Task: estimate the HSE06 hybrid DFT result for tetragonal Ni3Ir5 (space group #119).
Answer: volume 13 Å3/atom

Q: What does EAM (force field) give for tetragonal NiCu4 (space group #139)?
A: The volume is 12 Å3/atom.

Q: What does HSE06 hybrid DFT give for trigonal VBaAsO6 (space group #149)?
A: The volume is 14 Å3/atom.

Q: What does MACE-MPA-0 (machine-learned potential) give for tetragonal Pb4As2O (space group #107)?
A: The volume is 27 Å3/atom.

Task: estimate the r2SCAN meta-GGA result for trigonal Ga2NSb (space group #156) (at 15 GPa).
Answer: volume 16 Å3/atom

Q: What does r2SCAN meta-GGA give for monoclinic Ni2La2O5 (space group #15) (at 4 GPa)?
A: The volume is 12 Å3/atom.

Task: estimate the r2SCAN meta-GGA result for orthorhombic FeHf3 (space group #63) (+1% equibiaxial strain in (001)).
Answer: volume 19 Å3/atom

Q: What does r2SCAN meta-GGA give for tetragonal Ta2PtO6 (space group #136)?
A: The volume is 12 Å3/atom.

Q: What does r2SCAN meta-GGA give for MnFeAu4Ga2 (space group P4/mmm)?
A: The volume is 16 Å3/atom.

Task: estimate the r2SCAN meta-GGA result for tetragonal MgB2S4 (space group #87).
Answer: volume 17 Å3/atom

Q: What does r2SCAN+rVV10 give for rhombohedral Sn4CuAu2 (space group #166)?
A: The volume is 22 Å3/atom.

Task: estimate the MACE-MPA-0 (machine-learned potential) result for TlSe-type GaInSe2 (initial symmetry I4/mcm).
Answer: volume 27 Å3/atom